Bi at the Σ7 (321)[-111] symmetric tilt grain boundary in bcc Mo, solute concentration at the boundary of 1 atom/0.93 nm²
functional: r²SCAN
remark: only its sign was checked against measurements
ΔW_sep per solute atom (Rice-Wang), solute at the most stable site of either fracture surface, negative for embrittlement: -3.01 eV
change in ideal work of separation per area, solute in its most stable free-surface site on either side: -0.52 J m⁻²